Simulation summary

niobium vanadium molybdenum sulfide NbV₂MoS₆ [R3] by r²SCAN (remark: doubtful: it relaxed to a cell whose proportions differ from the given one's by over 8%) => cell volume per atom 17.7 Å³/atom